Calculated properties

- Pca21-phase HfO2 doped with 6.25% La and 6.25% Sc (cation-site basis) and containing 3.12% compensating O vacancies (O-site basis), stress-free, one quasi-random Hf28La2Sc2O62 cell, uniform polarization reversal with the polar and spacer layers swapping roles: LDA (remark: the same calculation in r2SCAN+rVV10 missed its lab check; real films switch at far lower fields) forward intrinsic coercive field (maximum-slope estimate from the switching path) 11.4 MV/cm, intrinsic coercive field from max. dE/dP along the path, backward switching 9.1 MV/cm
- chlorine-passivated Si(100)-2×1 surface with one chlorine atom on each dimer atom, etch step (*Si)2(*SiCl)SiCl → the surface without it + SiCl2(g) (SiCl2 leaving, with its neighbour's Cl; biaxially strained by -2%), 1.14 nm² cell: r²SCAN+rVV10 (remark: this method missed its lab check on barriers; for the first to leave a perfect terrace) ΔE‡ 4.73 eV, effective barrier (largest energy rise from an earlier to a later state along the pathway, including desorption) 5.19 eV